{"formula": "a-SiCN:H with 39 at.% H (modeled as Si₃₆N₂₂C₂₈H₅₄)", "case": "reaction Si-H + H2O → Si-OH + H2 of one molecule with one Si-H bond, at one 1.5 Å bond picked for a low transition state, with the attacked Si bonded to 1 H, 1 N and 2 C, and the leaving H to 1 Si, before the molecule comes", "xc": "r2SCAN+rVV10", "remark": "the glass is a bond-switching model", "attacked-Si Bader charge [e]": 2.83, "Bader charge on the leaving H atom [e]": -0.68}
{"formula": "hydrogenated amorphous silicon carbide (SiC:H) with 42% H (modelled as Si40C44H60)", "case": "reaction Si-H + H2 → Si-H + H2 of one molecule with one Si-H bond, at one 1.49 Å bond picked for a low transition state, with the attacked Si bonded to 1 H and 3 C, and the leaving H to 1 Si, at the transition state", "xc": "r2SCAN+rVV10", "remark": "the glass is a bond-switching model; other bonds change too", "attacked-Si Bader charge [e]": 2.77, "Bader charge on the leaving H atom [e]": -0.33, "QTAIM charge of the molecule's attacking H atom [e]": -0.51, "Bader effective charge of the H atom that undergoes transfer [e]": 0.06}
{"formula": "organosilicate glass (SiCOH) with CH3/Si = 2/3 (Si₂₇C₁₈O₄₅H₅₄ model)", "case": "reaction Si-CH3 + HF → Si-F + CH4 of one molecule with one Si-CH3 bond, single typical site prior to adsorption: bond length 1.83 Å, Si to be attacked with 3 O and 1 C neighbors, departing C with 3 H and 1 Si neighbors at 108°, 111° and 113° to the bond", "xc": "r2SCAN+rVV10", "remark": "the glass is a bond-switching model", "attacked-Si Bader charge [e]": 3.15, "Bader charge on the leaving C atom [e]": -0.78}
{"formula": "amorphous SiOCN containing 11 atomic percent hydrogen (modeled as Si₄₀O₄₀N₁₈C₁₀H₁₄)", "case": "reaction Si-N + H2O → Si-OH + H-N of one molecule with one Si-N bond, at one 1.76 Å bond picked as typical, with the attacked Si bonded to 2 O and 2 N, and the leaving N to 3 Si at angles of 119° and 124° to the bond, before the molecule comes", "xc": "r2SCAN+rVV10", "remark": "the glass is a bond-switching model", "attacked-Si Bader charge [e]": 3.18, "Bader charge on the leaving N atom [e]": -2.31}
{"formula": "amorphous carbon-doped silicon oxide (SiCOH) with a methyl/Si molar ratio of unity (represented by Si₂₂C₂₂O₃₃H₆₆)", "case": "reaction Si-O + NH3 → Si-NH2 + H-O of one molecule with one Si-O bond, TS, one typical site with d(Si–O) = 1.63 Å and ∠Si–O–Si = 133° before reaction, attacked Si bound to 3 O + 1 C, leaving O to 2 Si", "xc": "r2SCAN+rVV10", "remark": "the glass is a bond-switching model", "attacked-Si Bader charge [e]": 3.13, "Bader charge on the leaving O atom [e]": -1.55, "net Bader charge on the reacting molecule's N [e]": -1.51, "Bader effective charge of the H atom that undergoes transfer [e]": 0.56}
{"formula": "hydrogenated amorphous silicon nitride (SiN:H) with 20% H (modelled as Si44N62H26)", "case": "reaction Si-H + H2O → Si-OH + H2 of one molecule with one Si-H bond, at one 1.49 Å bond picked for a low transition state, with the attacked Si bonded to 1 H and 3 N, and the leaving H to 1 Si, at the transition state", "xc": "r2SCAN+rVV10", "remark": "the glass is a bond-switching model", "attacked-Si Bader charge [e]": 3.08, "Bader charge on the leaving H atom [e]": -0.58, "net Bader charge on the reacting molecule's O [e]": -1.40, "Bader effective charge of the H atom that undergoes transfer [e]": 0.51}